| crystal | case | method | remark | a_iso(²⁷Al) [MHz] | ²⁷Al dipolar hyperfine coupling b (A∥ = a_iso + 2b) [MHz] |
|---|---|---|---|---|---|
| w-aluminium nitride | Mg–B defect pair (MgAl–BAl), charge 0, spin 1/2, about Cs symmetry, nucleus: Al with 4 N at 1.89 to 1.90 Å, 4.6 Å from the atom with the most spin, mean of 2 alike | PBEsol on HSE06 geometries | the isotropic part lacks core polarization | 3.54 | 1.42 |